DFT results

Crystal, Space group, System, Theory, Enthalpy of formation [eV atom⁻¹]
Al2SeSBrCl, Pm, 1 + 1 superlattice, r²SCAN+D3(BJ), -1.4